We ran TASK on an O-vacancy–H complex near the interface of non-crystalline Al₂O₃ on ZnO(112̄0) (0.5 Å into the a-Al₂O₃ from interface 1) (remark: one site in one model; shallow levels aren't counted; the passivant doesn't stay bonded at the defect; its depth differs with its charge) and found that its stable charge state at the VBM of ZnO is 3 e and its stable charge q at the ZnO conduction-band edge Fermi level position is 1 e.